Calculated properties

Crystal & System & Functional & Remark & Quadrupole coupling C_Q of ¹⁷O [MHz] \\
\hline
amorphous indium gallium zinc oxide with an atomic ratio of In:Ga:Zn = 1:2:1 & O atom (bonded to 1 In and 2 Ga; 3.63 Å from the defect) (the higher in coupling of 2 such) at an O vacancy holding two H (charge 0; as two H on metals; the missing O was bonded to 1 Ga and 3 Zn; nearest metals Zn at 1.7 Å, Zn at 1.9 Å, Zn at 1.9 Å, Ga at 2.4 Å and In at 3.5 Å) & LAK on r²SCAN geometries & such values missed their lab check; a learned potential made the glass; includes a lasting rearrangement of the glass & 5.72 \\